Simulation summary

At the GW (G0W0 from LDA) level, 1T-HfS2 [P-3m1] shows a calculated bandgap energy of 1.87 eV. In experiments on HfS2 (P-3m1), the band gap is 1.96 eV.
According to PBEsol, InSb [Cmcm] has a calculated bandgap energy of 0.00 eV. In the lab, InSb (sphalerite, F-43m) shows a band gap of 0.17 eV (300 K, direct).
At the HSE06@PBE level, Ge6Si5Sn [Pm] (uniaxial strain ∥ [100]: +1.6%, transverse dimensions constant) shows a calculated bandgap energy of 0.76 eV.
At the HSE06@PBE level, C4Si3Sn [P3m1] ((0001) biaxial strain, ε_∥ = +3%, ε_⊥ = 0) shows a calculated bandgap energy of 2.13 eV.